DFT results

When rhombohedral Y2Al2Se (space group No. 166) is calculated with hybrid DFT (HSE06) (remark: doubtful: it includes the strain energy of another functional's geometry), the formation energy is -1.12 eV per atom. We ran DFT (r2SCAN) on trigonal RbCdYCl6 (space group No. 149) and found that its formation energy is -2.16 eV per atom. When orthorhombic LaYGa2 (space group No. 38) is calculated with DFT (r2SCAN), the formation energy is -0.72 eV per atom. We ran hybrid DFT (HSE06) on K3MgCdBiO6 (space group C2) and found that its formation energy is -1.47 eV per atom.